With WC, we obtain for a neutral Sc antisite on the Bi site (ScBi) in a sheet of ScBiTe3 (35-atom supercell) (remark: doubtful) an electron affinity (EA) of 4.59 eV.
Calculations on a Cu substitutional on Fe (CuFe) in Fe2TlSe2 [I4/mmm] (sublattice concentration 1/10) with DFT-PBEsol yield a near-Fermi-level density of states (DOS, window half-width ≈ 0.4 eV) of 0.685 states/eV per atom, an electron spin polarization in an energy window around E_F of 5.90 %, a total spin magnetic moment of the cell of 23.52 μB and a maximum atom-resolved spin moment of 2.477 μB.
With PET-OMAD-S (machine-learned potential), we obtain for Ti2NbMo5 [I4/mmm] a G_H of 46.58 GPa, a Hill Young's modulus E_H of 129.5 GPa, a maximum phonon frequency at Γ (simulation cell) of 288.2 cm^-1, an alloy formation enthalpy from the Im-3m parent compounds Ti3Mo5 and Nb3Mo5 of -4.071 meV/atom, a polycrystalline Poisson's ratio ν (Hill average) of 0.390 and a longitudinal sound velocity v_l (polycrystalline) of 5.378 km s⁻¹.
Calculations on a Cl substitutional on B (ClB) in AlB2-type TiB2 (sublattice concentration 1/16) with TPSS (remark: doubtful: it includes the strain energy of another functional's geometry) yield a substitution energy of 8.54 eV.
With DFT-PBEsol, we obtain for a (10-11) film of YSi2 (roughly 8 Å in thickness, outermost Si sites occupied by Ga) an electron work function of 4.14 eV.
With SCAN+rVV10, we obtain for a (010) film of BaSi2 (roughly 8 Å in thickness, outermost Ba sites occupied by La) a near-Fermi-level density of states (DOS, window half-width ≈ 0.2 eV) of 0.323 states/eV per atom.
Calculations on In6Bi2SbSe3 [C2/m] with BLYP yield a calculated VBM–CBM gap of 0.00 eV.
Calculations on the neutral Rb vacancy (VRb) in Rb2ScAgF6 [Fm-3m] (30-atom supercell) with DFT-PBEsol (remark: doubtful: two programs disagree under PBEsol) yield a total spin magnetic moment of the cell of 0.273 μB.